Q: What does r2SCAN+rVV10 with HSE06 band edges give for monolayer HfSe2 on Ir(110) (remark: the sheet didn't stay whole; this method failed a lab check: a barrier's change between two contacts, against spectra)?
A: The φBn is 0.524 eV and the φBp is 0.612 eV.

Task: estimate the r2SCAN+rVV10 with HSE06 band edges result for 1L-HfS2 in contact with rhenium(10-10) (remark: the sheet didn't stay whole; this method failed a lab check: a barrier's change between two contacts, against spectra).
Answer: φBn 0.542 eV and φBp 1.511 eV

Task: estimate the r2SCAN+rVV10 with HSE06 band edges result for Au(001) on WO3(−101) (monoclinic tungsten trioxide structure).
Answer: φBn 0.10 eV

Q: What does r2SCAN+rVV10 with HSE06 band edges give for the Ir4Si5(100)/BaPdS2(110) interface (remark: this method failed a lab check: a barrier's change between two metals on one substrate)?
A: The φBn is 0.15 eV and the φBp is 1.05 eV.

Q: What does r²SCAN give for Ge_Si at the PtSi(110)/Si(111) interface (impurity sheet density 1.3×10¹⁴ cm⁻²) (remark: an idealized interface; this method failed its lab check)?
A: The electron Schottky barrier height is 0.38 eV and the p-type Schottky barrier height is 0.39 eV.

Q: What does r2SCAN+rVV10 with HSE06 band edges give for a film of zirconium(0001) on lithium oxide (111) (antifluorite type)?
A: The φBn is 4.04 eV.

Q: What does r2SCAN+rVV10 with HSE06 band edges give for a film of potassium(110) on tellurium dioxide (100) (paratellurite type) (remark: the interface didn't stay intact)?
A: The φBn is 1.15 eV.

Task: estimate the r2SCAN+rVV10 with HSE06 band edges result for the dititanium nitride (111)/SrMg2Sb2(10-11) interface (remark: this method failed a lab check: a barrier's change between two metals on one substrate).
Answer: φBn 0.28 eV and φBp 1.02 eV